| crystal | case | method | remark | result |
|---|---|---|---|---|
| a free-standing (010) film of 2 cation layers cut from polar orthorhombic (Pca21) ZrO2 | polar axis c, with 2 H2O taken up on each face per 27 Å² cell | one-shot HSE06 on r2SCAN+rVV10 orbitals and geometries | the same calculation in r2SCAN+rVV10 missed its lab check; the bare film is only metastable | energy change from the bare film (per H2O taken up, negative if favorable) -1.358 eV |
| a free-standing (001) film of 2 cation layers cut from tetragonal (P42/nmc) HfO2 | indexed on a 3.6 × 3.6 × 5.2 Å cell, with 2 H2O taken up on each face per 25 Å² cell | one-shot HSE06 on r2SCAN+rVV10 orbitals and geometries | the same calculation in r2SCAN+rVV10 missed its lab check; it may have no barrier to the lower form; the bare film was held to its symmetry; only metastable | energy change from the bare film (per H2O taken up, negative if favorable) -0.852 eV |
| freestanding Hf₀.₅Zr₀.₅O₂ membrane with (101) faces and 8 cation layers, derived from the polar oIII polymorph (Pca2_1) | polar axis c, Hf and Zr in alternate planes, with 1 × (F⁻ added on the positive face and H⁺ added on the negative face) per 37 Å² cell | HSE06 on r2SCAN+rVV10 geometries | not checked against measurements; the bare film is only metastable | energy change from the bare film (per pair of charges put on the faces, taking up HF, negative if favorable) -3.266 eV |